Calculated properties

Compound, Space group, Functional, "Line resistivity at 8 nm linewidth and 300 K (square cross-section, r2SCAN) [micro-ohm cm]"
CuAl2Se4, I-42m, r2SCAN, 66.4